DFT results

## Cu3Mg2TaO6 (C2/m)
a learned potential, quasi-harmonic to first order, on a structure that the potential relaxed and DFT didn't results
average linear thermal expansion coefficient at 300 K (machine-learning potential): 7.3 ppm/K
average coefficient of linear thermal expansion between 300 and 1000 K from a machine-learned interatomic potential: 9.0 ppm/K
MLIP-predicted mode-averaged Gruneisen parameter at T = 300 K: 0.97
constant-volume temperature derivative of pressure at 300 K from a machine-learned force field: 2.63 MPa/K

## LiBaO (P4/nmm)
DFT-r2SCAN results
minimum plasma energy over polarizations: 1.02 eV
intermediate principal plasma energy normalized to the largest: 1
planar-surface αs: 65 %
visible light transmission (VLT) at 10 nm film thickness: 81 %
plasmonic quality factor −ε1/ε2 at 633 nm: 0.00
reflectance at 633 nm: 10 %